Simulation summary

## Sn2AlNb5 (space group No. 15), Hf at the Nb position (Hf_Nb) (15-fold site), on 1 of 20 sublattice sites
r2SCAN+SOC results
remark: doubtful: the cells may differ in a second way, such as a distortion that only some of them made, so their differences needn't come from the stated change
electronic density of states near the Fermi level (within about 0.4 eV): 0.581 states/eV per atom

## Cu2CaSrO4 (space group No. 139)
DFT-LDA results
remark: doubtful: it includes the strain energy of another functional's geometry
ΔH_mix relative to SrCuO2 (P4/mmm) and CaCuO2 (P4/mmm): 17.63 meV atom⁻¹

## MoZr2Ge6(001) surface (space group No. 21), 20.6 Å thick film
GGA-PBEsol results
remark: doubtful
electronic density of states near the Fermi level (within about 0.2 eV): 0.407 states/eV per atom

## La6AgGa (space group I4/mmm)
r²SCAN results
electronic density of states near the Fermi level (within about 0.2 eV): 1.176 states/eV per atom

## Zr2CoGa3 (space group P63/mmc), (10-10) surface, 9.0 Å film
GGA-PBEsol results
surface energy: 1.7 J m⁻²

## double perovskite strontium copper tungstate(100) surface, 8.0 Å thick film
GGA-PBEsol results
electronic density of states near the Fermi level (within about 0.2 eV): 0.300 states/eV per atom
spin polarization P close to the Fermi level: -31.00 %
max. atomic spin moment m_s: 0.475 μ_B

## Ba3MnSn2O9 (space group P-3m1), neutral Sn vacancy, 30-atom cell
SOGGA results
remark: doubtful: the moment doesn't fit the electron count, so bands are partly filled on this k-mesh
net spin magnetization integrated over the cell: 5.443 μ_B
max. atomic spin moment m_s: 2.601 μ_B

## FeHf3N (space group No. 63), Ga at the Fe position (Ga_Fe), on 1 of 6 sublattice sites
r²SCAN results
electronic density of states near the Fermi level (within about 0.4 eV): 0.548 states/eV per atom

## CrPd14Te (space group P4/mmm)
GGA-PBEsol results
electronic density of states near the Fermi level (within about 0.4 eV): 1.240 states/eV per atom
spin polarization P close to the Fermi level: 17.74 %
max. atomic spin moment m_s: 2.949 μ_B

## MoSi2-type Au2Al (space group I4/mmm), As substituting for Al, 1 in 9
r²SCAN results
energy of substitution: 2.0 eV

## Au2Nb (space group No. 191), Mn at the Au position (Mn_Au), on 1 of 18 sublattice sites
r²SCAN results
remark: doubtful
energy of substitution: 0.1 eV

## NiHf6Si2 (space group No. 189), Al at the Si position (Al_Si), on 1 of 6 sublattice sites
r2SCAN+SOC results
electronic density of states near the Fermi level (within about 0.4 eV): 0.786 states/eV per atom

## Cu4Ni3Co (space group No. 35), neutral missing Co atom (v_Co), 32-site supercell, all Δμ = 0 relative to the elemental phases
GGA-PBEsol results
ΔE_f: 1.0 eV

## CrRb3H6(110) surface (space group No. 225), 12.3 Å thick film
HLE17 results
max. atomic spin moment m_s: 3.261 μ_B

## MnRb2I6 (space group No. 225)
PET-OMat-S (machine-learned potential) results
isotropic shear modulus μ (Hill approximation): 5.14 GPa
VRH Young's modulus: 12.67 GPa
elastic tensor component C11: 12.22 GPa
elastic tensor component C12: 5.74 GPa
elastic tensor component C44: 7.01 GPa
polycrystalline Poisson's ratio ν (Hill average): 0.233

## K2CsAsO4 (space group No. 121)
GGA-PBEsol results
average volume per atom: 20 Å3/atom